With GGA-PBE, we obtain for the titanium platinum iridium silicide TiPtIr2Si4 (Pm) (at a pressure of 10 GPa) an electronic DOS in a window of about ±0.2 eV centered on the Fermi energy of 0.417 states/eV per atom. Calculations on fluorite-type PtAl2 (Fm-3m) with PET-MAD-S 1.6 (machine-learned potential) (remark: without LO-TO splitting) yield a highest optical phonon frequency at Γ of 286 cm⁻¹. With HSE06@PBE, we obtain for cubic SrF2 ((110) biaxial strain, ε = -1%) a calculated energy band gap of 9.14 eV. With GGA-PBE, we obtain for the lead lanthanum scandium oxide PbLaScO4 (I4mm) (+1.5% [001] uniaxial strain) a harmonic mean of the directional hole effective masses of 0.814 mₑ. With MACE-MPA-0 (machine-learned potential), we obtain for Si4C3Ge (Cm) a volume per atom of 12.9 Å^3/atom. With PET-OMat-S (machine-learned potential), we obtain for the hafnium iron silicide HfFe6Si6 (P6/mmm) (remark: not the ground state) a polycrystalline shear modulus in the Voigt-Reuss-Hill approximation of 87.36 GPa, an aggregate Young's modulus Y (VRH) of 225.3 GPa, an elastic constant C11 of 275.3 GPa, an elastic constant C12 of 161.6 GPa, an elastic constant C13 of 87.03 GPa and an elastic constant C33 of 386.9 GPa. With r²SCAN, we obtain for GeSi5 (P3m1) (on the lattice of SnSi5) a calculated energy band gap of 0.86 eV. With LAK, we obtain for Cl3 Ge2 I3 Rb2 (Pmmm) a calculated energy band gap of 0.29 eV.